Calculations on a surface F atom (bonded to Al, and to Al of the adsorbate; 0.4 Å above the adsorbate-free surface's top heavy atom) beside intact adsorbed AlEt3 on amorphous Al2O3 with 7.2 F per nm² (coverage 0.90 per nm²) with r2SCAN+rVV10 (remark: one small patch, and a learned potential made the glass; the surface is metastable, as it has a lower form; partly dissociated, with a bond stretched by over 18%; a bond of the surface opens) yield a fluorine–aluminum bond length of 1.77 Å and a F–Al(ads) bond length of 1.82 Å.